Calculated properties

With r²SCAN shifted to the HSE06 gap, we obtain for VAsO<sub>4</sub> (space group Pnna) a long-wavelength refractive index of 2.40, an optical dielectric constant of 5.78, a 589 nm refractive index of 2.56, a Δn(λ → ∞) of 0.118, a birefringence at a wavelength of 589 nm of 0.118 and an energy at which direct absorption first reaches 1 per micrometre of 2.93 eV.